Computed values

α-cristobalite SiO2(101) with 4.9 single silanols per nm², etch step (*O)2GeF2 + H2O(g) → (*O)GeF2(OH) + *OH (H2O breaking the Ge-O back bond; once the site has reacted with 1 HF; Ge in place of the reacting Si atom), 1.63 nm² cell
functional: transition-state theory on r2SCAN+rVV10
remark: this method missed its lab check on barriers
log10 of the rate of crossing the barrier in s⁻¹ (from the gas at 1 Torr, per free site, 25 °C): 1.5
log10 of the rate of crossing the barrier in s⁻¹ (from the gas at 1 Torr, per free site, 250 °C): 1.3
log10 of the rate of crossing the barrier in s⁻¹ (from the gas at 1 Torr, per free site, 600 °C): 1.3
log10 of the rate constant of crossing the barrier in s⁻¹ (from the adsorbed state, 25 °C): 3.2
log10 of the rate constant of crossing the barrier in s⁻¹ (from the adsorbed state, 250 °C): 7.2
log10 of the rate constant of crossing the barrier in s⁻¹ (from the adsorbed state, 600 °C): 9.4

(111) face of silicon capped with bromine atoms, reaction H2(g) + Br* → H* + HBr(g) (exchange with a surface group; the two bonds swap partners) at a surface Si atom, 1.15 nm² surface cell
functional: transition-state theory on HSE06-D3(BJ)//r2SCAN+rVV10
remark: not checked against measurements; a higher saddle may lie on the way
log10 of the rate of crossing the barrier in s⁻¹ (from the gas at 1 Torr, per free site, 400 °C): -12.9
log10 of the rate of crossing the barrier in s⁻¹ (from the gas at 1 Torr, per free site, 600 °C): -9.0
log10 of the rate of crossing the barrier in s⁻¹ (from the gas at 1 Torr, per free site, 800 °C): -6.6
log10 of the rate of crossing the barrier in s⁻¹ (from the gas at 1 Torr, per free site, 1000 °C): -4.9

otherwise H-terminated Si0.75Ge0.25(001)-(2×1), coherently strained to Si (−1.0% strain), reaction Si2H6(g) → SiH3* + SiH3* (dissociative adsorption; SiH3 goes to the Si atom and SiH3 to the Ge atom) at the two atoms of one dimer (bare Si and bare Ge), 2.36 nm² surface cell
functional: transition-state theory on HSE06-D3(BJ)//r2SCAN+rVV10
remark: r2SCAN+rVV10 missed its lab check on barriers; one random arrangement of the alloy
log10 of the rate of crossing the barrier in s⁻¹ (from the gas at 1 Torr, per free site, 400 °C): 1.2
log10 of the rate of crossing the barrier in s⁻¹ (from the gas at 1 Torr, per free site, 600 °C): 1.5
log10 of the rate of crossing the barrier in s⁻¹ (from the gas at 1 Torr, per free site, 800 °C): 1.7
log10 of the rate of crossing the barrier in s⁻¹ (from the gas at 1 Torr, per free site, 1000 °C): 1.8
log10 of the rate constant of crossing the barrier in s⁻¹ (from the adsorbed state, 400 °C): 7.6
log10 of the rate constant of crossing the barrier in s⁻¹ (from the adsorbed state, 600 °C): 8.7

clean Ge(001)-(2×1) under +1.5% biaxial strain, reaction SiH4(g) → SiH3* + H* (dissociative adsorption) at the two atoms of one dimer (bare Ge and bare Ge), 2.64 nm² surface cell
functional: transition-state theory on HSE06-D3(BJ)//r2SCAN+rVV10
remark: r2SCAN+rVV10 missed its lab check on barriers
log10 of the rate of crossing the barrier in s⁻¹ (from the gas at 1 Torr, per free site, 300 °C): 1.3
log10 of the rate of crossing the barrier in s⁻¹ (from the gas at 1 Torr, per free site, 400 °C): 1.6
log10 of the rate of crossing the barrier in s⁻¹ (from the gas at 1 Torr, per free site, 500 °C): 1.8
log10 of the rate constant of crossing the barrier in s⁻¹ (from the adsorbed state, 300 °C): 6.8
log10 of the rate constant of crossing the barrier in s⁻¹ (from the adsorbed state, 400 °C): 7.6
log10 of the rate constant of crossing the barrier in s⁻¹ (from the adsorbed state, 500 °C): 8.2

otherwise hydrogen-terminated 4H-SiC(0001) surface with steps one bilayer high, reaction AlCl3(g) → AlCl2* + Cl* (dissociative adsorption) at two neighbouring atoms of a step's edge (bare C and bare C), 2.62 nm² surface cell
functional: transition-state theory on r2SCAN+rVV10
remark: this method missed its lab check on barriers; a higher saddle may lie on the way; a spin crossing wasn't calculated; the saddle covers only a later part of the step
log10 of the rate of crossing the barrier in s⁻¹ (from the gas at 1 Torr, per free site, 1600 °C): 4.1
log10 of the rate constant of crossing the barrier in s⁻¹ (from the start of the path, 1100 °C): 11.6
log10 of the rate constant of crossing the barrier in s⁻¹ (from the start of the path, 1350 °C): 11.7
log10 of the rate constant of crossing the barrier in s⁻¹ (from the start of the path, 1600 °C): 11.8

Si0.5Ge0.5(100)-(2×1), with one Cl on each dimer atom, etch step (*Ge)(*GeCl)(*Si)SiCl + Cl2(g) → (*Ge)(*Si)SiCl2 + *GeCl2 (Cl2 breaking the Si-Ge dimer bond), 1.22 nm² surface cell
functional: transition-state theory on HSE06-D3(BJ)//r2SCAN+rVV10
remark: r2SCAN+rVV10 missed its lab check on barriers; a lower path may exist; one random arrangement of the alloy
log10 of the rate of crossing the barrier in s⁻¹ (from the gas at 1 Torr, per free site, 25 °C): -21.3
log10 of the rate of crossing the barrier in s⁻¹ (from the gas at 1 Torr, per free site, 250 °C): -11.3
log10 of the rate of crossing the barrier in s⁻¹ (from the gas at 1 Torr, per free site, 600 °C): -5.8
log10 of the rate constant of crossing the barrier in s⁻¹ (from the adsorbed state, 25 °C): -14.6
log10 of the rate constant of crossing the barrier in s⁻¹ (from the adsorbed state, 250 °C): -3.5

β-Si3N4(0001) with OH and NH coverages of 6.0 and 6.0 nm⁻², etch step (*N)SiF3 + H2O(g) → *NH + SiF3(OH)(g) (H2O breaking the last Si-N back bond; once the site has reacted with 2 HF), 1.50 nm² surface cell
functional: transition-state theory on HSE06-D3(BJ)//r2SCAN+rVV10 with a CCSD(T) cluster correction
remark: r2SCAN+rVV10 missed its lab check on barriers; the surface is metastable, as it has a lower form
log10 of the rate of crossing the barrier in s⁻¹ (from the gas at 1 Torr, per free site, 25 °C): -17.8
log10 of the rate of crossing the barrier in s⁻¹ (from the gas at 1 Torr, per free site, 250 °C): -9.5
log10 of the rate of crossing the barrier in s⁻¹ (from the gas at 1 Torr, per free site, 600 °C): -5.0
log10 of the rate constant of crossing the barrier in s⁻¹ (from the adsorbed state, 25 °C): -15.6
log10 of the rate constant of crossing the barrier in s⁻¹ (from the adsorbed state, 250 °C): -3.9
log10 of the rate constant of crossing the barrier in s⁻¹ (from the adsorbed state, 600 °C): 2.3

clean mixed-dimer InP(001)-(2×4) surface, reaction AsH3(g) → AsH2* + H* (dissociative adsorption; AsH2 goes to the In atom and H to the P atom) at the two atoms of one dimer (bare In and bare P), 2.77 nm² surface cell
functional: transition-state theory on rev-vdW-DF2//r2SCAN+rVV10
remark: r2SCAN+rVV10 missed its lab check on barriers
log10 of the rate of crossing the barrier in s⁻¹ (from the gas at 1 Torr, per free site, 400 °C): -0.5
log10 of the rate of crossing the barrier in s⁻¹ (from the gas at 1 Torr, per free site, 550 °C): 0.2
log10 of the rate of crossing the barrier in s⁻¹ (from the gas at 1 Torr, per free site, 700 °C): 0.6
log10 of the rate constant of crossing the barrier in s⁻¹ (from the adsorbed state, 400 °C): 6.5
log10 of the rate constant of crossing the barrier in s⁻¹ (from the adsorbed state, 550 °C): 7.5
log10 of the rate constant of crossing the barrier in s⁻¹ (from the adsorbed state, 700 °C): 8.2

bare monoclinic ZrO2(-111), etch step CH3Cl(g) → CH3 (on 1 O) + Cl (on 1 Zr) (CH3Cl breaking its C-Cl bond), 1.33 nm² cell
functional: transition-state theory on rev-vdW-DF2//r2SCAN+rVV10
remark: not checked against measurements
log10 of the rate of crossing the barrier in s⁻¹ (from the gas at 1 Torr, per free site, 25 °C): -11.3
log10 of the rate of crossing the barrier in s⁻¹ (from the gas at 1 Torr, per free site, 250 °C): -5.7
log10 of the rate of crossing the barrier in s⁻¹ (from the gas at 1 Torr, per free site, 600 °C): -2.5
log10 of the rate constant of crossing the barrier in s⁻¹ (from the adsorbed state, 25 °C): -10.2
log10 of the rate constant of crossing the barrier in s⁻¹ (from the adsorbed state, 250 °C): -0.4
log10 of the rate constant of crossing the barrier in s⁻¹ (from the adsorbed state, 600 °C): 4.9

hydroxyl-terminated β-Ga2O3(010), 5.8 terminal OH and 5.8 bridging OH per nm², reaction O-GaMe2* + N2O → O-GaMe(OMe)* + N2 (oxidant's insertion; following O-H* + GaMe3 → O-GaMe2* + CH4; the grafted Ga is bonded to one O and one OH of the surface), 1.37 nm² surface cell
functional: transition-state theory on RPBE//r2SCAN+rVV10
remark: not checked against measurements
log10 of the rate of crossing the barrier in s⁻¹ (from the gas at 1 Torr, per free site, 100 °C): -28.2
log10 of the rate of crossing the barrier in s⁻¹ (from the gas at 1 Torr, per free site, 200 °C): -21.5
log10 of the rate of crossing the barrier in s⁻¹ (from the gas at 1 Torr, per free site, 300 °C): -17.2
log10 of the rate of crossing the barrier in s⁻¹ (from the gas at 1 Torr, per free site, 400 °C): -14.1